Within HSE06, C1 N5 Ti2 V4 (P3m1) (at the lattice parameters of Ti₂W₄CN₅) is found to have a calculated energy gap of 0.00 eV.

ordered Sc₀.₆Al₀.₄N (R3̄m) was studied in r2SCAN, where its calculated energy gap equals 0.88 eV.